Simulation summary

Task: estimate the B2GP-PLYP-D3(BJ)//ωB97X-D3(BJ) result for gaseous Hf(EtCp) (name: (ethylcyclopentadienyl)hafnium) (remark: not checked against measurements; spin-contaminated; a ground state's spin is unsure).
Answer: adiabatic ionization energy 5.78 eV and adiabatic electron affinity 0.30 eV

Q: What does B2GP-PLYP-D3(BJ)//ωB97X-D3(BJ) give for gaseous MoHF4 (name: tetrafluorohydridomolybdenum) (remark: not checked against measurements; lacks the spin-orbit correction)?
A: The adiabatic ionization energy (the cation is rearranged) is 9.36 eV.

Q: What does ωB97M-V//ωB97X-D3(BJ) give for gaseous PdF4 (name: palladium tetrafluoride) (remark: not checked against measurements; a ground state's spin is unsure)?
A: The adiabatic ionization energy (the cation is in loosely held pieces) is 13.06 eV.

Q: What does r²SCAN-D4//ωB97X-D3(BJ) give for gaseous InCl2(NSi2H6) (name: dichloro(disilylamido)indium) (remark: not checked against measurements; the ion is at best metastable)?
A: The adiabatic ionization energy is 8.92 eV.

Q: What does r²SCAN-D4//ωB97X-D3(BJ) give for gaseous BHF (name: fluorohydridoboron)?
A: The adiabatic ionization energy is 8.16 eV.

Q: What does PBE0-D3(BJ)//ωB97X-D3(BJ) give for gaseous AlMe(tBu) (name: (tert-butyl)(methyl)aluminium)?
A: The adiabatic ionization energy is 6.04 eV.

Q: What does ωB97M-V//ωB97X-D3(BJ) give for gaseous SnCl3(OH2) (name: aquatrichlorotin) (remark: not checked against measurements)?
A: The adiabatic ionization energy is 7.35 eV.

Q: What does B2GP-PLYP-D3(BJ)//ωB97X-D3(BJ) give for gaseous RhF(NH2) (name: amidofluororhodium) (remark: not checked against measurements; a ground state's spin is unsure; spin-contaminated)?
A: The adiabatic ionization energy is 9.25 eV.